First-principles data

compound  symmetry  method  result  experimental value
tetragonal Rb<sub>2</sub>Pb<sub>2</sub>O<sub>3</sub>  P4<sub>2</sub>/nnm  r²SCAN+rVV10  E<sub>form</sub> -1.41 eV/atom  -
triclinic AgP<sub>4</sub>Br  P-1  r2SCAN meta-GGA  magnetization M 0.00 μB per atom  -
hexagonal Sc<sub>2</sub>Mo<sub>2</sub>AlC<sub>3</sub>  P6<sub>3</sub>/mmc  r2SCAN meta-GGA  magnetization M 0.01 μB per atom  -
AuTcCl6  P-1  r2SCAN meta-GGA  volume per atom 24.1 Å³ per atom  -
γ-Ag<sub>3</sub>SI  -  HSE06 hybrid DFT  computed smallest direct band-gap energy E<sub>g</sub>,dir 2.00 eV  Ag3SI (α, Im-3m): optical gap 1.47 eV (298 K, quenched, photoacoustic spectroscopy)
cubic BaCu<sub>3</sub>S<sub>3</sub>  Pm-3n  r2SCAN meta-GGA  ρ<sub>calc</sub> 5.21 g/cc; E<sub>hull</sub> (compound itself excluded from the hull) -23 meV atom⁻¹; cohesive energy (E<sub>coh</sub>) 4.14 eV/atom; DOS(E<sub>F</sub>) 0.29 per eV per atom  -
monoclinic Cs<sub>2</sub>Cr<sub>3</sub>S<sub>4</sub>  Cm  r²SCAN+rVV10  energy of the FM state above the lowest magnetic order (collinear or noncollinear) 191 meV per magnetic atom  -
trigonal TlGa<sub>2</sub>F<sub>9</sub>  P321  r²SCAN+rVV10  E<sub>form</sub> -2.62 eV/atom  -
monoclinic MnFeF<sub>6</sub>  C2  a test of r²SCAN+U's magnetic order (no splitting calculated)  HSE06-calculated average altermagnetic (AM) splitting of opposite-spin bands 0.000 eV  -
UW2B6  R-3m  PET-OMat, Reuss's bound at 300 K, on a structure that the potential relaxed and DFT didn't  Reuss-averaged bulk modulus B<sub>R</sub> at room temperature (ML potential) 290.3 GPa  -
rhombohedral LuMnFe<sub>2</sub>  R3m  r2SCAN meta-GGA  E<sub>form</sub> 0.01 eV/atom  -
tetragonal LaEuNi<sub>4</sub>P<sub>4</sub>  P4/mmm  r2SCAN meta-GGA  bulk modulus K 111 GPa  -